DFT results

Crystal, Symmetry, Case, Theory, Remark, Result
"PF₃-precovered (1.9 nm⁻²), Al-terminated RuAl(100) with adsorbed AlH(CH₃)", -, in-plane cell area 1.07 nm², optB88-vdW//rev-vdW-DF2, the same calculation in rev-vdW-DF2 missed its lab check on clean surfaces, formation energy (against Al(s) and CH4(g)) -0.33 eV; change in adsorption energy from the clean surface (positive if weaker) -0.38 eV
a-GaZnO (Ga:Zn = 1:2), -, "O atom (bonded to 1 Ga and 3 Zn; 3.77 Å from the defect) at an O vacancy holding one H (charge -1; as H on metal; the missing O was bonded to 1 Ga and 3 Zn; nearest metals Ga at 1.7 Å, Zn at 1.9 Å, Zn at 2.1 Å, Zn at 2.3 Å and Ga at 3.5 Å)", r2SCAN, "such values missed their lab check; a learned potential made the glass; metals trap two of the electrons, and in HSE06 such forms are almost never as stable as charge +1", quadrupole coupling C_Q of ¹⁷O 2.50 MHz; field-gradient asymmetry η 0.68
GaSb (space group F-43m) doped with 2.7×10²⁰ cm⁻³ Te occupying 1.56% of the Sb sublattice, -, "periodic dopant array, charge state q = 0, cell fixed to the undoped r2SCAN+rVV10 lattice, no SOC", TASK on r2SCAN geometries, not checked against measurements; the sampled k-points may miss some valleys, Fermi level above the conduction band edge 0.452 eV
cubic CuBe, Pm-3m, "stretched along [110], otherwise unconstrained", r2SCAN, -, true tensile stress (at 1% tensile strain) 2.24 GPa; true tensile stress (at 2.5% tensile strain) 5.34 GPa; true tensile stress (at 5% tensile strain) 10.6 GPa